{"formula": "Tl2Se3", "sg": "Cc", "xc": "r²SCAN", "cell volume per atom [Å³/atom]": 29.8}
{"formula": "orthorhombic SrGeSe2", "sg": "No. 26", "xc": "at 0 K, r2SCAN+rVV10", "max. clamped EO coefficient rij [pm/V]": 5.82, "maximum clamped electro-optic figure of merit n³r [pm/V]": 176.1, "constant-strain n³r normalised by the permittivity along the field for the most favourable direction [pm/V]": 7.69}